TASK predicts that an O vacancy near the interface of nitrided SiO2 on 4H-SiC(11-20) (z = 2.6 Å into a-SiO2 (z = 0 at interface 1), bonding neighbors: 2 Si) (remark: one site in one model; one charge is only metastable; its rebonding leaves an atom further out short of a bond; not converged with the cell's size; the same calculation in HSE06 missed its lab check) has a defect level (+2/0) above E_V of 4H-SiC of -0.65 eV.